InGaZnO₄ (amorphous, low density, 4.75 g/cm³), O atom (bonded to 1 In, 1 Ga and 1 Zn; 2.91 Å from the defect) at interstitial H (charge -1; as H on metal; nearest metals Ga at 1.5 Å, Ga at 3.2 Å and In at 4.0 Å) / r2SCAN (remark: such values missed their lab check; a learned potential made the glass; usually not the lowest form at this charge) / quadrupole coupling C_Q of ¹⁷O: 4.77 MHz / field-gradient asymmetry η: 0.41